Computed values

When a C atom (in C3H7Cl2Si; bonded to 2 H, C and Si) of the adsorbed product of the step O-H* + Si(nPr)Cl3 → O-Si(nPr)Cl2* + HCl on hydroxylated (-111) surface of monoclinic HfO2 with 2.3 terminal and 2.3 bridging OH groups per nm² (adsorption density 0.76 nm⁻²) is calculated with HSE06 ΔSCF on r2SCAN+rVV10 geometries (remark: its lab check passed, but had no case like this; the product may have lower forms), the C 1s XPS peak position on a binding-energy scale zeroed at the adsorbate-free surface's vacuum level and calibrated with one measured line is 288.53 eV.
When a C atom (in C6H17HfN2O2; bonded to 3 H and C; one of 2 alike) of the adsorbed product of the step O-Hf(NEtMe)3* + H2O2 → O-Hf(NEtMe)2(OOH)* + HNEtMe (earlier: Hf(NEtMe)4 binds at O-H and loses NEtMe as HNEtMe) on (101) surface of α-cristobalite SiO2 with a single-silanol density of 4.9 nm⁻² (adsorption density 0.61 nm⁻²) is calculated with HSE06 ΔSCF on r2SCAN+rVV10 geometries (remark: its lab check passed, but had no case like this; the product may have lower forms), the C 1s XPS peak position on a binding-energy scale zeroed at the adsorbate-free surface's vacuum level and calibrated with one measured line is 289.75 eV.
When a C atom (bonded to 2 H and 2 C; one of 2 alike) of intact adsorbed 3-hexyne on Ru(0001), with a quarter layer of O in hcp hollows (2×2) (coverage 0.99 per nm²) is calculated with r2SCAN ΔSCF on r2SCAN+rVV10 geometries (remark: its lab check passed, but had no case like this), the carbon 1s electron binding energy below the Fermi level after calibration against a single experimental peak is 284.63 eV.
We ran HSE06 ΔSCF on r2SCAN+rVV10 geometries on a C atom (bonded to 2 H, C and N; one of 2 alike) of intact adsorbed trimethyl(pyrrolidino)silane on amorphous Al2O3 surface with OH at an areal density of 7.2 nm⁻² (adsorption density 0.90 nm⁻²) (remark: its lab check passed, but had no case like this; one small patch, and a learned potential made the glass; the surface is metastable, as it has a lower form; a bond of the surface opens) and found that its C 1s XPS peak position on a binding-energy scale zeroed at the adsorbate-free surface's vacuum level and calibrated with one measured line is 291.19 eV.
When a C atom (in C5H9O2; bonded to 2 C and O) of reacted acetylacetone (enol) (turned into C5H9O2 (with H from the slab, on Si)) on Si0.5Ge0.5(100)-(2×1):H with one H per dimer atom (adsorption density 0.82 nm⁻²) is calculated with PBEsol ΔSCF on r2SCAN+rVV10 geometries (remark: one random arrangement of the alloy; other products may be lower), the C 1s XPS peak position on a binding-energy scale zeroed at the adsorbate-free surface's vacuum level and calibrated with one measured line is 290.66 eV.
We ran PBEsol ΔSCF on r2SCAN+rVV10 geometries on a C atom (bonded to H and 2 C; one of 3 alike) of intact adsorbed MgCp2 on β-Si3N4(0001) with 6.0 NH2 and 6.0 NH per nm² (coverage 0.67 per nm²) (remark: its lab check passed, but had no case like this; partly dissociated, with a bond stretched by over 18%) and found that its C 1s XPS peak position on a binding-energy scale zeroed at the adsorbate-free surface's vacuum level and calibrated with one measured line is 287.64 eV.
When a C atom (in C2F3O; bonded to 3 F and C) of reacted CF3COOH (split into OH (on Si) and C2F3O (on Ni and Si)) on clean NiSi(010) (Pnma setting, b the shortest axis) (adsorption density 0.89 nm⁻²) is calculated with RPBE ΔSCF on r2SCAN+rVV10 geometries (remark: its lab check passed, but had no case like this; the thin slab distorts; the surface is metastable, as it has a lower form; other products may be lower), the carbon 1s electron binding energy below the Fermi level after calibration against a single experimental peak is 290.71 eV.
When a C atom (in C9H17HfN2; bonded to H, 2 C and Hf; one of 5 alike) of reacted HfCp(NMe2)3 (split into C9H17HfN2 (on Mo and O) and C2H6N (on Mo)) on (110) surface of molybdenum with a 2×1 superstructure of oxygen in threefold hollows at half-monolayer coverage (adsorption density 0.89 nm⁻²) is calculated with RPBE ΔSCF on r2SCAN+rVV10 geometries (remark: its lab check passed, but had no case like this; other products may be lower), the carbon 1s electron binding energy below the Fermi level after calibration against a single experimental peak is 284.77 eV.
When a C atom (in a molecule with no bond to the surface; bonded to 2 H and 2 C; one of 2 alike) of intact adsorbed Ru(EtCp)2 on amorphous InGaZnO4 surface with OH at an areal density of 6.9 nm⁻² (adsorption density 0.86 nm⁻²) is calculated with HSE06 ΔSCF on r2SCAN+rVV10 geometries (remark: its lab check passed, but had no case like this; one small patch, and a learned potential made the glass; the surface is metastable, as it has a lower form), the C 1s XPS peak position on a binding-energy scale zeroed at the adsorbate-free surface's vacuum level and calibrated with one measured line is 290.15 eV.
When a C atom (in C4H10O3P; bonded to 2 H and 2 C; one of 2 alike) of reacted BuPO3H2 (split into C4H10O3P (on Zr) and H (on O)) on hydroxylated m-ZrO2(-111) slab with 4.5 bridge-bonded OH per nm² of surface (adsorption density 0.75 nm⁻²) is calculated with HSE06 ΔSCF on r2SCAN+rVV10 geometries (remark: its lab check passed, but had no case like this; other products may be lower), the C 1s XPS peak position on a binding-energy scale zeroed at the adsorbate-free surface's vacuum level and calibrated with one measured line is 289.97 eV.
We ran RPBE ΔSCF on r2SCAN+rVV10 geometries on a C atom (bonded to 3 H and C) of intact adsorbed acetylacetone (enol) on pristine RuAl(110) (adsorption density 1.00 nm⁻²) (remark: its lab check passed, but had no case like this) and found that its carbon 1s electron binding energy below the Fermi level after calibration against a single experimental peak is 284.84 eV.
When a C atom (in C2H5O; bonded to 2 H, O and C) of reacted EtOH (split into C2H5O (on Zn) and H (on O)) on hydroxyl-covered wurtzite-type ZnO(0001) bearing 5.6 bridge-bonded OH groups per square nanometer (adsorption density 0.92 nm⁻²) is calculated with HSE06 ΔSCF on r2SCAN+rVV10 geometries (remark: the slab has an unscreened polarization field; the slab's own field lowers the top's lines by roughly 0.2 eV against the substrate's; other products may be lower), the C 1s XPS peak position on a binding-energy scale zeroed at the adsorbate-free surface's vacuum level and calibrated with one measured line is 289.49 eV.